When the gas-phase dissociation Hf(MeCp)Me(OMe)⁻ → HfMe(OMe) + MeCp⁻ is calculated with ωB97M-V//ωB97X-D3(BJ) (remark: not checked against measurements; more diffuse functions might bind the anion more), the dissociation energy at 0 K is 2.87 eV.